DFT results

rev-vdW-DF2 gives SiO* → O* + Si* on the Si-terminated (10-12) surface of NbSi2 (remark: the surface itself rearranges) a transition-state O–Si bond length for the bond being broken of 2.17 Å, an imaginary frequency of the transition state (magnitude, rigid slab) of 116 cm-1, a net QTAIM charge on the adsorbate in the transition state of -1.08 e and a zero-point energy correction to the forward activation energy of -0.02 eV.

rev-vdW-DF2 predicts that dissociation of adsorbed SiHOC(CH3)(CHC(CH3)(O)) into acac* and SiH* on Ru(10-15) (acac: acetylacetonate) (remark: the saddle has no imaginary mode on a rigid slab; a lower path, on which other bonds change too, may exist; the barrier may be far too high, as the path may not begin at the reactant's lowest pose; the saddle is mainly another motion than the bond's breaking) has a transition-state O–Si bond length for the bond being broken of 1.96 Å, a net QTAIM charge on the adsorbate in the transition state of -0.35 e and a zero-point energy correction to the forward activation energy of 0.04 eV.

rev-vdW-DF2 gives the splitting of SiCl3OH* into SiCl3* and OH* on the Mo3Si(110) surface with silicon as the outermost layer (remark: the barrier may be too low, as DFT didn't follow the whole path; DFT didn't follow the whole path) a transition-state O–Si bond length for the bond being broken of 2.38 Å, an imaginary frequency of the transition state (magnitude, rigid slab) of 95 cm-1, a net QTAIM charge on the adsorbate in the transition state of -0.89 e and a zero-point energy correction to the forward activation energy of -0.02 eV.

rev-vdW-DF2 predicts that the formation of SiH2* and hfac* from SiH2OC(CF3)(CHC(CF3)(O))* on the (211) facet of Rh (hfac: hexafluoroacetylacetonate) (remark: further bonds break past the saddle) has a transition-state O–Si bond length for the bond being broken of 2.27 Å, an imaginary frequency of the transition state (magnitude, rigid slab) of 48 cm-1, a net QTAIM charge on the adsorbate in the transition state of -0.47 e and a zero-point energy correction to the forward activation energy of -0.02 eV.